- GGG (Ga5Gd3O12): vdW-DF-cx ΔE_f -2.6 eV/atom
- chalcopyrite FeAgSe2 [#122]: r2SCAN+rVV10 (remark: in its own antiferromagnetic order) net magnetic moment μ 0.0 Bohr magnetons per atom